Q: What does HSE06 give for brookite TiO2 (Pbca) (+1.5% uniaxial strain along [100])?
A: The computed E$_{gap}$ is 3.76 eV.
Experiment gives unstrained TiO2 (brookite, Pbca) a band gap of 3.2 eV (direct).

Task: estimate the PBEsol0 result for ordered Ca$_{2}$Cu$_{2}$Te$_{0.5}$S$_{0.5}$Se$_{2}$ (P$\bar{1}$, #2).
Answer: computed E$_{gap}$ 2.36 eV

Q: What does HSE06 give for Ni$_{3}$Co$_{4}$Ag (P3m1, #156) ((0001) in-plane biaxial strain of -2.25%, no out-of-plane cell relaxation)?
A: The computed E$_{gap}$ is 0.00 eV.

Task: estimate the HSE12s result for Pb$_{3}$SSe$_{2}$ (C2/c, #15).
Answer: computed E$_{gap}$ 0.76 eV

Q: What does HSE06 give for ordered HfTe$_{0.25}$Se$_{0.75}$ (C2, #5) ((010) biaxial strain, ε = -1.6%)?
A: The computed E$_{gap}$ is 0.00 eV.

Q: What does HSE12s+SOC give for Ti3ZrBi2P2 (P-6m2) (at 2.5 GPa)?
A: The computed E$_{gap}$ is 0.00 eV.

Task: estimate the PBEsol+DMFT result for Sc2FeVO6 (R3) (-2.4% biaxial strain in the (0001) plane).
Answer: computed E$_{gap}$ 0.52 eV

Q: What does optB86b-vdW give for Pd$_{3}$Fe$_{5}$Pt$_{2}$ (P2/m, #10)?
A: The computed E$_{gap}$ is 0.00 eV.

Q: What does optB86b-vdW give for SiMnSe$_{4}$ (C2/m, #12) ((100) biaxial strain, ε = -1%)?
A: The computed E$_{gap}$ is 0.00 eV.

Q: What does HSE06 give for TiAl$_{2}$BaO$_{6}$ (P2$_{1}$/c, #14) (under an applied pressure of 2.5 GPa)?
A: The computed E$_{gap}$ is 4.68 eV.

Q: What does v2-sregTM give for BiLaS (P4/nmm, #129) ((001) biaxial strain, ε = -2.4%)?
A: The computed E$_{gap}$ is 0.00 eV.

Task: estimate the HSE06 result for CsScSe$_{2}$ (R$\bar{3}$m, #166).
Answer: computed E$_{gap}$ 2.22 eV

Q: What does OFR2 give for ScB$_{3}$N$_{4}$ (Amm2, #38) (chemically ordered, Imm2) (remark: doubtful: a label or description may not fit the structure that was computed)?
A: The computed E$_{gap}$ is 0.61 eV.

Task: estimate the HSE06 result for KCdCrBr6 (P312) (+1% biaxial strain in the (0001) plane).
Answer: computed E$_{gap}$ 3.18 eV

Task: estimate the r2SCAN result for Al$_{2}$Pt$_{2}$Co (Imm2, #44).
Answer: computed E$_{gap}$ 0.00 eV

Task: estimate the HSE06 result for Ca$_{4}$Zn$_{2}$N$_{2}$BiSb (P4/mmm, #123) (P4/mmm ordering, 100% unlike pairs).
Answer: computed E$_{gap}$ 0.00 eV

Task: estimate the r2SCAN+rVV10 result for NiCuTi$_{4}$ (P4/mmm, #123) (under an applied pressure of 8 GPa).
Answer: computed E$_{gap}$ 0.00 eV

Task: estimate the HSE06 result for Zn$_{7}$Pt (Fm$\bar{3}$m, #225) ((110) biaxial strain, ε = +1.5%).
Answer: computed E$_{gap}$ 0.00 eV

Q: What does WC give for ordered MgTe$_{0.2}$Se$_{0.8}$ (Immm, #71) ((100) in-plane biaxial strain of +2%, no out-of-plane cell relaxation)?
A: The computed E$_{gap}$ is 0.71 eV.

Task: estimate the LDA result for Ca3Sc2O6 (I4/mmm).
Answer: computed E$_{gap}$ 2.80 eV

Task: estimate the HSEsol result for In$_{3}$Rh$_{4}$Sc (R$\bar{3}$m, #166) ([1$\bar{1}$00]–[0001] shear strain: +6.75%).
Answer: computed E$_{gap}$ 0.00 eV

Task: estimate the PBEsol result for HgSb$_{2}$SeSCl$_{2}$ (Cm, #8) ((100) biaxial strain, ε = +2%).
Answer: computed E$_{gap}$ 0.70 eV

Task: estimate the HSE06 result for CoTaTe$_{5}$ (Cmcm, #63).
Answer: computed E$_{gap}$ 0.00 eV

Q: What does HSE06 give for Zr$_{2}$WHfSi$_{4}$ (Pmm2, #25)?
A: The computed E$_{gap}$ is 0.00 eV.